DFT results

r²SCAN gives ZrTa2WC4 [C2/m] an average of the 6 shortest interatomic distances from the Ta site of 2.228 Å.
r²SCAN gives TaMo2S4 [C2/m] an average of the 6 shortest interatomic distances from the Ta site of 2.491 Å.
r²SCAN gives monoclinic Ta₂P₃ [C2/m] an average of the 6 shortest interatomic distances from the Ta site of 2.526 Å.